DFT results

1. Ba2Mg17 in R-3m, r2SCAN-relaxed structure: PBEsol + Boltzmann transport with a constant relaxation time (remark: the same calculation in r2SCAN missed its lab check on Hall coefficients for a constant mean free path) ordinary RH at 295 K (H ∥ a, low-field limit, negative if electron-like) 1.60 ×10⁻¹⁰ m³/C, ordinary Hall resistivity per unit field ρH/B at 295 K for weak B along c (negative for electron-like conduction) 8.18 ×10⁻¹⁰ m³/C, direction-averaged ordinary low-field Hall coefficient RH at 295 K (negative for electrons) 3.79 ×10⁻¹⁰ m³/C